{"formula": "Ba2IrCuIn4", "sg": "Amm2", "xc": "SOGGA", "remark": "doubtful: it includes the strain energy of another functional's geometry", "energy of formation [eV/atom]": -0.32}
{"formula": "PNO2Br6", "sg": "C2/m", "xc": "r2SCAN+D3(BJ)", "remark": "doubtful: it includes the strain energy of another functional's geometry", "energy of formation [eV/atom]": -0.23}
{"formula": "As₂Co₅Sn", "sg": "Immm", "xc": "PBEsol", "energy of formation [eV/atom]": -0.15}
{"formula": "Sn3Ge3SeS3Te2", "sg": "P1", "case": "P1 order with 50% unlike pairs", "xc": "PBEsol", "energy of formation [eV/atom]": -0.29}